Calculated properties

1. TiCoAl (space group I4mm, tetragonal), uniaxial [001] strain of -1%: HSE06 volume 13 Å³ per atom
2. VMnFeSn (space group F-43m, cubic): PBEsol energy of formation -0.1 eV per atom
3. ordered In0.8Ga0.2N (space group R-3m, rhombohedral): vdW-DF (remark: doubtful: it includes the strain energy of another functional's geometry) energy of formation 0.2 eV per atom
4. Ta2RhNiCu2Al2 (space group P-4m2): PET-OMat-S (machine-learned potential) (remark: without LO-TO splitting) top optical phonon 302 cm⁻¹